Simulation summary

At the GGA-PBEsol level, a chlorine substitutional on selenium (site 2 of 3) in a sheet of ordered MoS0.5Se1.5 (1 out of 18) shows a calculated width of the largest electronic gap close to E_F of 1.427 eV and a calculated energy of the lowest unoccupied state relative to the highest occupied state of 0.000 eV.
At the r²SCAN level, Na substituting for Nb in NbRh (space group P4/mmm) (1 in 16) (remark: doubtful) shows a ΔE_sub of 2.3 eV.
According to LDA, a lead substitutional on thallium in KTe2Tl (space group I4/mcm) (1 out of 8) (remark: doubtful) has a total spin moment m_s of the cell of 0.302 Bohr magnetons and a maximum atom-resolved spin moment of 0.022 Bohr magnetons.
At the r²SCAN level, neutral cobalt on the indium site (12-fold site) in CoHfIn5 (space group P4/mmm) (simulation box of 28 atoms) shows an average DOS within approximately ±0.4 eV of the Fermi level of 0.426 states/eV per atom, a DOS spin polarization near E_F of -2.82 %, a total spin moment m_s of the cell of 1.035 Bohr magnetons and a maximum atom-resolved spin moment of 1.701 Bohr magnetons.
At the rMS-RPBEl level, a (110) surface slab of In2Te (thickness ≈ 12 Å, Ag substituted for the outermost In) shows an average DOS within approximately ±0.2 eV of the Fermi level of 0.173 states/eV per atom.
At the HSE level, neutral interstitial copper in AlAs2In3P2 (space group C2) (simulation box of 32 atoms) shows a calculated width of the largest electronic gap close to E_F of 1.236 eV and a calculated energy of the lowest unoccupied state relative to the highest occupied state of 0.000 eV.
According to rVV10, Cl2MnO2Sn2 (space group C2/m) (remark: not the ground state) has a volume of 20 Å³/atom.
At the r²SCAN level, a lead substitutional on niobium in Mg3Nb6O11 (space group P-3m1) (1 out of 12) shows a calculated energy of the lowest unoccupied state relative to the highest occupied state of 0.050 eV.
According to GGA-PBEsol, the MgNd2Ni2 (1 0 0) surface (space group P4/mbm) (3.7 Å thick film) has an electron work function of 2.5 eV.
At the HSE level, neutral osmium on the lithium site (6-fold site) in H6Li4Os (space group R-3c) (44-atom host supercell, chemical potentials taken from the elemental phases) (remark: doubtful: it includes the strain energy of another functional's geometry) shows an E_f of 4.4 eV.
According to MACE-MPA-0 (machine-learned potential), neutral copper on the zirconium site (site 2 of 2) in CuGaZr (space group Imm2) (24-atom host supercell, chemical potentials taken from the elemental phases) has an E_f of 1.8 eV.
According to PET-OMAD-S (machine-learned potential), NV8 (space group P42/mnm) has an elastic stiffness c44 of 42.83 GPa, a Poisson's ratio (Hill) of 0.362, a longitudinal wave speed c_L in a polycrystal of 6.520 km/s, a polycrystalline shear wave velocity of 3.034 km/s and a Debye temperature from elastic constants of 443.0 K.
At the GGA-PBEsol level, a neutral vacant rhodium site in Ca2GeRhSn (space group C2/m) (30-atom host supercell, chemical potentials taken from the elemental phases) shows an E_f of 2.1 eV.
At the GGA-PBEsol level, Sn substituting for Mg in MgAl2O4 (space group Cmcm) (1 in 6) shows a ΔE_sub of 6.0 eV.
According to HSE, the MoSiZr (0 0 1) surface (space group Pnma) (8.2 Å thick film) has an average DOS within approximately ±0.2 eV of the Fermi level of 0.514 states/eV per atom.
At the LDA level, the NpPd2Si2 (1 0 0) surface (space group I4/mmm) (4.0 Å thick film) (remark: not the ground state) shows an electron work function of 4.4 eV.